tetragonal Sr₂Ni₃PdSn₄ (P4̄m2) | r²SCAN | quadrupole coupling size (Pd) 75.5 MHz | highest NQR line (Pd) 22.7 MHz
orthorhombic BaTm₂ZnO₅ (Pnma) | r²SCAN | electrons per atom (filled shells, O 2p) 5.1 | band centre from the valence band top (filled shells, O 2p) -2.19 eV
monoclinic Eu₂P₃O₁₀ (Cm), 151Eu Mössbauer resonance | r²SCAN | isomer shift against EuF3 (Eu) -6.9 mm/s
tetragonal Sr₂Ir₃PtGa₄ (P4̄m2) | r²SCAN | energy of formation -0.71 eV/atom
monoclinic SrBi₄Fe₄TiO₁₅ (Cm) | r2SCAN+U | mean electron mass 4.10 m_e
orthorhombic Ca₈AlSn₂ (Immm) | r²SCAN | mean Bader charge (Ca) 1.16 e | mean Bader charge (Al) -3.56 e | mean Bader charge (Sn) -2.85 e
monoclinic Cu₂(SO₄)₃ (C2/c) | r²SCAN | volume 12.6 Å³/atom
tetragonal ZrMnGa₂ (P4/mmm) | r²SCAN | field gradient Vzz (Zr) 2.44 ×10²¹ V/m² | field gradient's asymmetry (Zr) 0.37 | quadrupole coupling size (Zr) 10.4 MHz | highest NQR line (Zr) 3.04 MHz | field gradient Vzz (Mn) 5.78 ×10²¹ V/m² | field gradient's asymmetry (Mn) 0.10
tetragonal Rb₂MoOBr₅ (I4mm) | r2SCAN+U+rVV10 | electron mass (in the ab plane) 6.7 m_e | electron mass (along c) 3.6 m_e
Ca2Ir4InSn3 (P-4m2) | r²SCAN | energy of formation -0.49 eV/atom
tetragonal cadmium diarsenide (P4₁2₁2) | HSE06 | calculated band gap 1.53 eV; vs measured: CdAs2 (tetragonal, I4122): band gap = 1.0 eV
EuTa2O6 (Pnma) | r²SCAN | electrons per atom (filled shells, Eu 5d) 0.8 | band centre from the valence band top (filled shells, Eu 5d) -6.36 eV | electrons per atom (filled shells, Eu 4f) 6.8 | band centre from the valence band top (filled shells, Eu 4f) -0.17 eV | electrons per atom (filled shells, Ta 5d) 2.3 | band centre from the valence band top (filled shells, Ta 5d) -7.27 eV
Sr2Au3As (Fmmm) | r²SCAN | electrons per atom (filled shells, Au 5d) 9.8 | band centre from the Fermi level (filled shells, Au 5d) -4.68 eV | electrons per atom (filled shells, As 4s) 1.8 | band centre from the Fermi level (filled shells, As 4s) -11.00 eV | electrons per atom (filled shells, As 4p) 4.4 | band centre from the Fermi level (filled shells, As 4p) -2.94 eV
tetragonal Cr₂Cu₂As₃O (P4/nmm) | r2SCAN+rVV10 | states at the Fermi level per eV per atom of its element (Cr 3d) 0.44 | states at the Fermi level per eV per atom of its element (Cu 3d) 0.17 | states at the Fermi level per eV per atom of its element (As 4s) 0.047 | states at the Fermi level per eV per atom of its element (As 4p) 0.49 | states at the Fermi level per eV per atom of its element (O 2p) 0.032
trigonal PbNiMo₂O₈ (P3̄m1) | HSE06 | sizes of the largest moments within atomic spheres (Ni) 1.73 μB
monoclinic CdReO₄F (C2/m) | r²SCAN | mean electron mass 6.50 m_e